ωB97M-V/SMD//B3LYP-D4 gives the second transition state (TS2) on the pathway in which OH⁻ attacks GaCl$_2$(H$_2$O)-AsH$_2$ (a cluster representing GaAs) in water and breaks its Ga–As bond (3 further explicit waters, etchant at 1 mol/L, hydrolysis; at this point: H transfer) an intrinsic atomic orbital charge on the central Ga of 1.06 e and an intrinsic atomic orbital charge on the leaving As of -0.49 e.